K₂TiWO₆ [R3m]
functional: HSE06
theoretical bandgap energy: 3.47 eV